First-principles data

Calculations on Ga5P2As2Sb (Imm2) with DFT (r2SCAN) yield a formation energy per atom of -0.41 eV atom⁻¹.
With hybrid DFT (HSE06), we obtain for monoclinic AlInSe<sub>2</sub> (Cm) a formation energy per atom of -0.77 eV atom⁻¹.
With r²SCAN+rVV10, we obtain for cubic GaAu<sub>2</sub>Mn (Fm-3m) a formation energy per atom of -0.24 eV atom⁻¹.
With DFT (LDA), we obtain for ScAlN2 (R-3m) a formation energy per atom of -1.89 eV atom⁻¹.
With PET-OMAD-S (machine-learned potential), we obtain for Rb3PSe4 (I-43m) a formation energy per atom of -0.82 eV atom⁻¹.
With PET-OMAD-S (machine-learned potential), we obtain for rhombohedral ZnHgSSe (R3m) a formation energy per atom of -0.42 eV atom⁻¹.
With DFT (LDA), we obtain for Ca2Al2Se5 (P-3m1) a formation energy per atom of -1.33 eV atom⁻¹.
Calculations on rhombohedral Sn<sub>2</sub>GePb<sub>2</sub> (R-3m) with PET-MAD-S 1.6 (machine-learned potential) yield a formation energy per atom of 0.14 eV atom⁻¹.
With hybrid DFT (HSE06), we obtain for ScRhH6 (R-3m) (remark: doubtful: it includes the strain energy of another functional's geometry) a formation energy per atom of -0.34 eV atom⁻¹.
With hybrid DFT (HSE06), we obtain for KRbTe (F-43m) a formation energy per atom of -1.12 eV atom⁻¹.
Calculations on tetragonal AlAu<sub>2</sub>CaS<sub>4</sub> (I-42m) with MS2 (remark: doubtful: it includes the strain energy of another functional's geometry) yield a formation energy per atom of -0.83 eV atom⁻¹.
Calculations on tetragonal Zn<sub>3</sub>PdBa (I4mm) with DFT-PBEsol yield a formation energy per atom of -0.32 eV atom⁻¹.
With hybrid DFT (HSE06), we obtain for monoclinic Cd<sub>2</sub>BaTl<sub>2</sub>O<sub>4</sub> (C2/m) a formation energy per atom of -1.11 eV atom⁻¹.
With optPBE-vdW, we obtain for rhombohedral ZnHg<sub>3</sub>Se<sub>2</sub>Te<sub>2</sub> (R3m) a formation energy per atom of -0.17 eV atom⁻¹.
Calculations on orthorhombic Pt<sub>2</sub>Mn (Immm) with OFR2 (remark: not the ground state) yield a formation energy per atom of -0.31 eV atom⁻¹.
Calculations on orthorhombic TiAg<sub>2</sub>Rb<sub>2</sub>Se<sub>4</sub> (C222) with rMS-RPBEl yield a formation energy per atom of -0.92 eV atom⁻¹.
With optB88-vdW, we obtain for orthorhombic AgYCaSe<sub>3</sub> (Cmcm) (remark: doubtful: it includes the strain energy of another functional's geometry) a formation energy per atom of -1.51 eV atom⁻¹.
Calculations on orthorhombic Mo<sub>2</sub>BaO<sub>4</sub> (Imma) with BEEF-vdW yield a formation energy per atom of -1.82 eV atom⁻¹.
With RPA@r²SCAN, we obtain for orthorhombic AlMo (Cmmm) a formation energy per atom of -0.13 eV atom⁻¹.
With DFT-PBEsol, we obtain for orthorhombic GaIn<sub>2</sub>As<sub>3</sub> (Imm2) a formation energy per atom of -0.22 eV atom⁻¹.
With PET-MAD-S 1.6 (machine-learned potential), we obtain for monoclinic SnBa<sub>2</sub>F<sub>8</sub> (C2/m) a formation energy per atom of -3.58 eV atom⁻¹.
Calculations on monoclinic ZnNi<sub>4</sub>Sb (C2/m) with MACE-MPA-0 (machine-learned potential) yield a formation energy per atom of -0.11 eV atom⁻¹.
Calculations on rhombohedral Cu<sub>3</sub>RuLa<sub>2</sub> (R-3m) with hybrid DFT (HSE06) (remark: doubtful: it includes the strain energy of another functional's geometry) yield a formation energy per atom of -0.16 eV atom⁻¹.
Calculations on tetragonal MgCsH<sub>2</sub>F (P4/mmm) with DFT-PBEsol yield a formation energy per atom of -1.22 eV atom⁻¹.